Computed values

DFT (r2SCAN) predicts that Si_Hf in ordered Hf₀.₅Zr₀.₅O₂ (Pc) (polar orthorhombic phase, Hf and Zr in alternate (001) planes, charge -1, C1 symmetry, local vibrational mode: the only one, mainly a stretch of O-Si) has a fraction of the mode's kinetic energy on one O atom 1.67 Å from the defect Si atom of 0.62 and a kinetic energy distribution (KED) fraction for the Si atom in the defect of 0.20.

hybrid DFT (HSE06) gives the S_Ge–B_Ge pair in Ge (at the measured lattice, charge 0, spin 1/2, about Cs symmetry, nucleus: Ge with 4 Ge at 2.44 to 2.45 Å, 3.95 Å from the atom with the most spin) (remark: the isotropic part lacks core polarization) an isotropic hyperfine coupling A_iso of the ⁷³Ge nucleus of -20.4 MHz and a ⁷³Ge dipolar hyperfine constant T (A∥ = a_iso + 2T) of -1.90 MHz.

TASK on r2SCAN geometries predicts that P63mc 4H-SiC with 1.56% substitution of C by Ti (7.6×10²⁰ cm⁻³) (periodic array of neutral dopants, site beside 4 Si (quasi-cubic), at the undoped r2SCAN lattice, site symmetry m, no spin-orbit coupling) (remark: not checked against measurements) has a calculated mean energy of the second-lowest impurity band in the gap above the valence band edge of 1.93 eV, a calculated lower edge of the second-lowest in-gap impurity band relative to the valence band maximum of 1.82 eV, a calculated E_top of the second-lowest in-gap impurity band − E_VBM of 2.01 eV, a filling fraction of the second-lowest in-gap impurity band of 100 %, a Ti character of the second-lowest impurity band in the band gap of 49 % and a Ti-neighbor share of the second-lowest in-gap impurity band of 23 %.

DFT (r2SCAN) predicts that ZrN (Fm-3m) (in compression along [111], other stresses relaxed) has a lateral strain in the [11̄0] direction at 0.8% axial compression of 0.2 %, a lateral strain in the [11̄0] direction at 2% axial compression of 0.6 %, a lateral strain in the [11̄0] direction at 4% axial compression of 1.2 %, a lateral strain in the [11̄0] direction at 6% axial compression of 1.8 %, a lateral strain in the [11̄0] direction at 8% axial compression of 2.4 % and a lateral strain in the [11̄0] direction at 10% axial compression of 3.2 %.

DFT (r2SCAN) gives Cu_Zn substitutional defect at a 30° Shockley partial with Se core in ZnSe (F4̄3m) (Burgers vector 1/6⟨112⟩, line along ⟨110⟩, glide plane (111), lowest core structure found, one defect per 16.0 Å of line) (remark: not checked against measurements) an ε(0/-1) − E_VBM in the bulk of 0.48 eV.

DFT (r2SCAN) predicts that a perfect crystal of bcc Mo (pulled normal to (110) at 0 K with the lateral lattice held and no shear, in its smallest cell, which allows no slip, tension positive) has a normal stress at 30% strain of 46.0 GPa, a normal stress at 33% strain of 45.4 GPa and a normal stress at 36% strain of 44.3 GPa.

r2SCAN molecular dynamics predicts that the recoil ejection of HfCl from the surface of hydroxylated monoclinic HfO2(-111), with 2.3 terminal OH and 2.3 bridging OH per nm², then modified (added HCl: 0.8 per nm²) (kick along the outward normal to the group HfCl as a whole, which has 6 Hf-O bonds to the surface and whose Hf lies 2.41 Å below the highest atom, 1.31 nm² cell at 0 K, one trajectory after a recoil of 14.87 eV, the departing fragment being the kicked atoms with any ligands that hung on them, less any that have broken away) (remark: may be off, as the trajectory didn't conserve energy well) has an elevation gain of the departing fragment at 14.8 fs of 0.53 Å, an elevation gain of the departing fragment at 29.8 fs of 1.02 Å, an elevation gain of the departing fragment at 47.8 fs of 1.53 Å, an elevation gain of the departing fragment at 68.8 fs of 2.02 Å, an elevation gain of the departing fragment at 94.3 fs of 2.51 Å and an elevation gain of the departing fragment at 130.3 fs of 3.01 Å.

DFT-PBEsol predicts that diffusion of the pair of substitutional Ti and a vacancy on Ni sites along the (110) twin boundary in MnP-type NiSi (remark: not checked against measurements) has a migration barrier Em, [001] direction of 2.35 eV, a migration barrier Em, [11̄0] direction of 2.62 eV, a minimum migration barrier over directions, relative to the bulk value of 0.03 eV and a migration barrier in the easiest direction minus the bulk's, plus the segregation energy of -1.21 eV.

DFT (r2SCAN) gives m-phase Hf₀.₅Zr₀.₅O₂ (P21/c) containing magnesium at 3.12% and tantalum at 6.25% of all cations (stress-free, one quasi-random Zr15Hf14Ta2MgO64 cell) (remark: not checked against measurements) a mean high-frequency relative permittivity of 4.72.

r2SCAN+rVV10 predicts that the reaction Sn-O + HF → Sn-F + H-O of one molecule with one Sn-O bond in a-ZnSnO₃ (at one 2.03 Å bond picked for a low product, with the attacked Sn bonded to 5 O, and the leaving O to 3 Sn at angles of 114° and 144° to the bond) (remark: a learned potential made the glass; the molecule splits at another bond first; the attacked bond doesn't fully break) has a calculated band gap Eg of the simulation cell (Γ point, product) of 1.37 eV.

rev-vdW-DF2//r2SCAN+rVV10 predicts that the etch step HBr(g) → Br (on 3 Ti) + H (on 3 Ti) (HBr breaking its H-Br bond) on Ti-terminated TiN(111) surface, free of adsorbates (0.93 nm² cell) (remark: not checked against measurements; its electronic state is in doubt; r2SCAN+rVV10's magnetism here may be an artefact) has an energy change from the separated reactants to the product of -3.93 eV.

HSE06 ΔSCF on r2SCAN+rVV10 geometries predicts that a Cl atom (bonded to Si, and to Ti of the surface; one of 2 alike) of intact adsorbed SiHCl3 on bare anatase TiO2(101) (coverage 0.86 per nm²) (remark: its lab check passed, but had no case like this; at best metastable, as a reacted form is lower) has a Cl 2p3/2 BE (vs. E_vac of the adsorbate-free surface, one-point calibration to experiment) of 206.04 eV.

HISS gives a Ga vacancy near the interface of SiO2 on the polar faces of GaN (5.9 Å into the GaN from interface 1, the Ga face, (0001), of GaN against SiO2, at a site bonded to 4 N) (remark: one site in one model; the defect moves or rebonds away from this site; a broken-symmetry spin state; the same calculation in HSE06 missed its lab check) a disproportionation energy U_eff for 2 D^q → D^(q+1) + D^(q−1), q = +1 of 0.91 eV.

G0W0@ωB97X-D3(BJ)//ωB97X-D3(BJ) gives gaseous BF2Cl (name: chlorodifluoroborane) a binding energy of occupied level 7 counted down from the HOMO, degenerate levels counted once of 19.5 eV.

HSE06 on r2SCAN geometries gives an O atom (bonded to 4 Zn; 2.97 Å from the defect) at interstitial H (charge -1; as a hydroxyl; nearest metals Zn at 2.4 Å, Ga at 2.4 Å, Zn at 2.4 Å, Zn at 2.7 Å and Ga at 3.1 Å) in amorphous indium gallium zinc oxide with an atomic ratio of In:Ga:Zn = 2:1:3 (remark: such values missed their lab check; a learned potential made the glass; it may ionize in a larger cell; metals trap two of the electrons, and in HSE06 such forms are almost never as stable as charge +1) a nuclear quadrupole coupling constant C_Q of ¹⁷O of 2.59 MHz.

r2SCAN with semicore states predicts that an O atom (bonded to 2 In and 2 Zn at 1.92 to 2.21 Å) in amorphous InGaZnO₄ quenched at 3 K/ps (defect-free, quenched sample 6) (remark: such values missed their lab check; a learned potential made the glass) has a nuclear quadrupole coupling constant C_Q of ¹⁷O of 2.34 MHz.

HSE06-D3(BJ)//r2SCAN+rVV10 predicts that the reaction SiH4(g) + Cl* → SiH3* + HCl(g) (exchange with a surface group; the two bonds swap partners) at a surface Si atom on (111)-oriented Si surface capped with Cl atoms (1.15 nm² cell) (remark: not checked against measurements) has an energy change on reactant adsorption (adsorbed minus separated) of -0.18 eV, a ΔE_rxn (separated reactants → separated products) of 0.48 eV, a relative energy of the adsorbed product state before desorption (separated reactants = 0) of 0.30 eV and an energy required to desorb the gaseous product of 0.18 eV.

DFT (r2SCAN) predicts that an H atom (of a hydroxyl; nearest O at 0.979 and 1.76 Å; its O has Zn at 2.05 Å (which has 5 O), In at 2.21 Å (5 O), In at 2.50 Å (7 O)) at interstitial H (charge -1; as a hydroxyl; nearest metals Zn at 2.6 Å, In at 2.9 Å, In at 2.9 Å, Ga at 3.0 Å and In at 3.1 Å) in amorphous In-Ga-Zn oxide (In:Ga:Zn = 3:1:1) (remark: such values missed their lab check, which had only other elements; a learned potential made the glass; it may ionize in a larger cell; metals trap two of the electrons, and in HSE06 such forms are almost never as stable as charge +1) has a C_Q (e²qQ/h) of ²H of 0.247 MHz and an asymmetry parameter η of the electric field gradient tensor of 0.02.

ωB97M-V//ωB97X-D3(BJ) predicts that the gas-phase reaction Hf(CH3O)3Cp + SiH(OSiH3)3 → HfH(CH3O)3 + Si(OSiH3)3(cyclo[CHCHCHCHCH]) (second reactant: a molecular model of a hydride; surface modeled: silica) (remark: not checked against measurements) has a ΔrH(298 K) of 130.1 kJ mol⁻¹, a ΔrG(100 °C, 1 bar) of 127.0 kJ mol⁻¹, a ΔrG(200 °C, 1 bar) of 125.8 kJ mol⁻¹, a ΔrG(300 °C, 1 bar) of 124.4 kJ mol⁻¹ and a ΔrG(400 °C, 1 bar) of 123.0 kJ mol⁻¹.

hybrid DFT (HSE06) gives the Zr_Si–Zr_Si pair in quartz (SiO₂) (P3₂21) (net spin 0 μB at charge 0 and 1 μB at charge -1, in a metastable form at charge 0) (remark: the same atoms are lower as another defect; the pair isn't bound at some charges; such barriers missed their lab check, and real ones can be far lower) a classical activation energy for electron capture at charge 0, from the CC diagram of 0.16 eV.

DFT (r2SCAN) predicts that an O atom (bonded to 2 In and 2 Zn; 3.47 Å from the defect) at an O vacancy (charge +2; the missing O was bonded to 2 In and 2 Zn; nearest metals Zn at 2.2 Å, In at 2.5 Å, Zn at 2.6 Å, In at 2.6 Å and Zn at 3.3 Å) in amorphous In-Zn-O with In:Zn = 1:2 (remark: such values missed their lab check; a learned potential made the glass) has a nuclear quadrupole coupling constant C_Q of ¹⁷O of 2.09 MHz and an asymmetry parameter η of the electric field gradient tensor of 0.88.

LAK on r2SCAN geometries predicts that an O atom (bonded to 4 In; 1.77 Å from the defect) at interstitial H (charge -1; as a hydroxyl; nearest metals Zn at 2.5 Å, In at 2.6 Å, In at 2.6 Å, In at 2.7 Å and In at 3.1 Å) in amorphous In-Zn-O with In:Zn = 5:1 (remark: such values missed their lab check; a learned potential made the glass; it may ionize in a larger cell; metals trap two of the electrons, and in HSE06 such forms are almost never as stable as charge +1; includes a lasting rearrangement of the glass) has a nuclear quadrupole coupling constant C_Q of ¹⁷O of -2.71 MHz.

PBEsol on HSE06 geometries gives the Sc_Si–B_C pair in 4H-SiC (4H polytype, charge -1, spin 1/2, on the hexagonal site of C and the quasi-cubic site of Si, about Cs symmetry, nucleus: Sc with 3 C at 2.11 to 2.15 Å and 1 B at 2.15 Å, part of the defect, 2.15 Å from the atom with the most spin) a N↑ − N↓ in the atom's Voronoi cell of 0.198 electrons.

DFT (r2SCAN) predicts that interstitial Cl in TaB2 (P6/mmm) (most stable site, Cl next to 1 B) (remark: the real crystal is probably full of vacancies, unlike this ideal one) has a lowest of the three local vibrational mode energies of Cl (host atoms fixed) of 56 meV, a ħω_2 of Cl in the frozen host (ω1 ≤ ω2 ≤ ω3) of 56 meV and a highest Cl vibrational frequency ħω in the rigid-lattice approximation of 63 meV.